crystal; symmetry; case; functional; E_surf [J/m^2]
ScAg2In; Fm-3m; (110) facet, outermost layer ScAg2In, subsurface ScAg2In; r2SCAN; 1.18
SrRuIrAs2; I-4m2; (001) facet, outermost layer a half-occupied layer of Sr, subsurface As; r2SCAN; 0.68